Compound	System	Method	Minimum Ru–Ru bond length [Å]	Length of the longest ruthenium–ruthenium bond [Å]	Ruthenium–oxygen bond distance to the adsorbate [Å]
bare Ru(0001) surface	surface Ru atom (bonded to 9 Ru, and to O of the adsorbate; level with the adsorbate-free surface's top heavy atom; one of 2 alike) beside intact adsorbed benzaldehyde, coverage 0.99 per nm²	r2SCAN+rVV10	2.58	2.77	2.40